HfNbSnS6 [R3, rhombohedral] by LDA => mean atomic volume 20.6 Å³ per atom
PdZrF6 [R-3, rhombohedral], at a pressure of 6 GPa by LDA (VWN) => electronic density of states near the Fermi level (within about 0.2 eV) 1.075 states/eV per atom
Nb2MoCrN4 [P-6m2, hexagonal] by HSE06 => mean atomic volume 9.7 Å³ per atom
ordered SnZnSe0.5Te1.5 [P3m1, trigonal] by HSE06 => theoretical bandgap energy 0.89 eV